HSE06 hybrid DFT run on bixbyite indium(III) oxide, hafnium–zinc defect pair (Hf_In–Zn_In), charge +1, spin 1/2, on the In site with 6 O at a mean 2.19 Å and the In site with 6 O at a mean 2.19 Å, about C1 symmetry, nucleus: In with 6 O at 2.12 to 2.26 Å, 2.26 Å from the atom with the most spin (remark: a lower, rearranged state exists; the isotropic part lacks core polarization) finished: ¹¹⁵In hyperfine A-tensor eigenvalue with the smallest absolute value = -71.1 MHz, A(¹¹⁵In) principal value (second largest in magnitude) = -72.3 MHz, A(¹¹⁵In) principal value (largest in magnitude) = -74.8 MHz
HSE06 hybrid DFT run on indium(III) phosphide (InP), sodium incorporated on the indium sublattice, charge -1, spin 1/2, about C3v symmetry, nucleus: In with 4 P at 2.55 to 2.56 Å, 6.18 Å from the atom with the most spin, mean of 3 alike (remark: the isotropic part lacks core polarization) finished: ¹¹⁵In hyperfine A-tensor eigenvalue with the smallest absolute value = -4.50 MHz, A(¹¹⁵In) principal value (second largest in magnitude) = -5.12 MHz, A(¹¹⁵In) principal value (largest in magnitude) = 7.66 MHz
HSE06 hybrid DFT run on cassiterite (stannic oxide), indium incorporated on the tin sublattice, charge 0, spin 1/2, about Cs symmetry, nucleus: In with 6 O at 2.09 to 2.29 Å, part of the defect, 2.29 Å from the atom with the most spin (remark: the isotropic part lacks core polarization) finished: ¹¹⁵In hyperfine A-tensor eigenvalue with the smallest absolute value = -40.5 MHz, A(¹¹⁵In) principal value (second largest in magnitude) = -42.1 MHz, A(¹¹⁵In) principal value (largest in magnitude) = -46.1 MHz
HSE06 hybrid DFT run on InGaZnO4 (P2/m), N on O's site next to a vacancy of In, Ga and Zn ordered in rows, charge +1, spin 1/2, on the In site with 6 O at a mean 2.19 Å and the O site with 1 Ga and 3 In at a mean 2.15 Å, about C1 symmetry, nucleus: In with 6 O at 2.08 to 2.44 Å, 3.32 Å from the atom with the most spin (remark: the isotropic part lacks core polarization) finished: ¹¹⁵In hyperfine A-tensor eigenvalue with the smallest absolute value = 82.4 MHz, A(¹¹⁵In) principal value (second largest in magnitude) = 83.0 MHz, A(¹¹⁵In) principal value (largest in magnitude) = 100 MHz